Computed values

| Formula | Symmetry | Theory | Result |
|---|---|---|---|
| Mg2Sc2SbN5 | P-1, no. 2 | r²SCAN+rVV10 | mass per unit volume 5.03 g cm⁻³; E_compound − E_competing phases 46 meV atom⁻¹; E_coh per atom 5.10 eV per atom |
| NaMgWN3 | Pca2_1, no. 29 | a learned potential, on slabs that it relaxed and DFT didn't | ⟨γ⟩_Wulff (MLIP-relaxed slabs, not DFT-relaxed) 0.91 J m⁻²; area fraction of the dominant facet family in the Wulff shape (MLIP-relaxed slabs, no DFT relaxation) 61 %; flatness of the Wulff polyhedron based on surface slabs relaxed only with a machine-learned force field 2.9; Wulff shape elongation (MLIP-relaxed slabs, no DFT relaxation) 1.12; sphericity Ψ of the Wulff construction from slabs optimized with a machine-learned interatomic potential and not with DFT 0.75 |